Simulation summary

low quartz (silica), Re atom occupying a Si lattice site by DD-RSH-CAM -> emission linewidth at 300 K for hole capture by the 0 charge state 0.89 eV
reaction Mo(N(CH3)2)4(g) + 2 Si2H6(g) → Mo(s) + 4 SiH3N(CH3)2(g) by rev-vdW-DF2 (remark: this method missed its lab check, putting depositions too far uphill) -> reaction energy without zero-point or thermal corrections -2.94 eV, Gibbs reaction energy at 200 °C, all gases at 1 bar each -3.64 eV, Gibbs reaction energy at 300 °C, all gases at 1 bar each -3.80 eV, Gibbs reaction energy at 400 °C, all gases at 1 bar each -3.95 eV
initially bare Ir(111), after adsorbing 15.7 F per nm², removal of one surface atom as IrF(g), 0.76 nm² cell by rev-vdW-DF2//r2SCAN+rVV10 (remark: not checked against measurements; an upper bound) -> minimum removal energy over the sites sampled, any ligands coming from the surface 7.27 eV
a-InGaZnO4 obtained at a quenching rate of 270 K ps⁻¹, O atom (bonded to 1 In, 1 Ga and 1 Zn; 2.52 Å from the defect) at interstitial H (charge -1; as H on metal; nearest metals In at 1.8 Å, Zn at 2.0 Å, Zn at 2.5 Å, Ga at 3.2 Å and Zn at 3.2 Å) by LAK on r2SCAN geometries (remark: such values missed their lab check; a learned potential made the glass; usually not the lowest form at this charge; includes a lasting rearrangement of the glass) -> ¹⁷O quadrupole coupling C_Q (eQV_zz/h) 5.80 MHz
β-Si3N4(10-10) with 4.5 × 10¹⁴ NH2/cm² and 4.5 × 10¹⁴ NH/cm², etch step (*N)3Si(NH2) + HF(g) → (*N)3SiF + NH3(g) (HF replacing NH2), simulation box with 1.32 nm² in-plane area by r2SCAN+rVV10 -> interatomic distance between the newly bonded Si and F atoms in the product 1.62 Å
a stack of α-In2Se3 (fourfold side down), α-In2Se3 (fourfold side up) and α-In2Se3 (fourfold side down) (bottom to top) in AbBcA CaBbC AbBcA stacking, sites lettered from the bottom, anions in capitals by DFT-LDA (remark: not checked against measurements) -> average electrostatic potential at the atoms of layer 2 relative to those of layer 1 (layers numbered from the bottom) 3.1 mV, average electrostatic potential at the atoms of layer 3 relative to those of layer 2 (layers numbered from the bottom) -18.1 mV
[Ga(C2H8N2)(H2O)4]3+ in water, octahedral, singlet, ligand bound by 2 amine N; ligand, in any protonation state: ethylenediamine by ωB97M-V/SMD//B3LYP-D4 with no outer waters -> Ga–N(amino) WBI 0.46, smallest WBI between Ga and a coordinated water molecule 0.38, Ga–H₂O Wiberg bond order (highest value) 0.39
an O vacancy with added F near the interface of amorphous Al2O3 on bixbyite In2O3(001), 2.4 Å into the bixbyite In2O3 from interface 1 by r2SCAN meta-GGA (remark: one site in one model; not checked against measurements) -> binding energy (positive if bound) relative to interstitial F 7.2 Å into the bixbyite In2O3 (Fermi level at the VBM of bixbyite In2O3) 1.92 eV, binding energy (positive if bound) relative to interstitial F 7.2 Å into the bixbyite In2O3 (Fermi level at mid-gap of bixbyite In2O3) 3.04 eV, binding energy (positive if bound) relative to interstitial F 7.2 Å into the bixbyite In2O3 (Fermi level at the CBM of bixbyite In2O3) 3.04 eV
reaction Rh(acac)3(g) + 9 NH3(g) → Rh(s) + 9 HCN(g) + 6 CO(g) + 39/2 H2(g), acac: acetylacetonate by ωB97M-V with measured sublimation enthalpies (remark: this method missed its lab check) -> ΔrH(298 K) 22.25 eV
the aqueous cleavage of the Si-O bond of Si(OSiH3)F2-OSiH3 (a cluster model of SiO2) by HF, no further explicit waters, etchant at 1 mol/L, associative path by ωB97M-V/C-PCM//B3LYP-D4 (remark: this method missed its lab check; the change with temperature is unreliable) -> log₁₀(k_TST/s⁻¹) per bond (80 °C, [etchant] = 1 M) -4.7
H-terminated AlN(0001)-(2×2) with N adatoms, reaction SiH4(g) + H* → SiH3* + H2(g) (exchange with a surface group; the molecule's H atom bonds to the surface group's H atom, and the rest of the molecule stays on the surface) at a surface N adatom, slab model with a 1.00 nm² lateral cell by r2SCAN+rVV10 (remark: not checked against measurements; other bonds change too; the product isn't quite the equation's) -> reaction energy with both reactants and products at infinite separation 2.36 eV, desorption energy of the gaseous product 0.09 eV
adsorbate-free Ru(0001), N atom (bonded to 2 C and Si, and to Ru of the surface; one of 2 alike) of intact adsorbed SiMe2(NMe2)2, adsorbate coverage of 0.99 per nm² by RPBE ΔSCF on r2SCAN+rVV10 geometries (remark: not checked against measurements) -> N 1s XPS chemical shift vs. N bonded to 2 C and Si in BDMADMS vapor with the adsorbate-free surface's work function added 0.97 eV